Calculated properties

When Al$_4$BaO$_7$ in Pnma is calculated with r²SCAN, the magnetic moment is 0.00 μB per atom.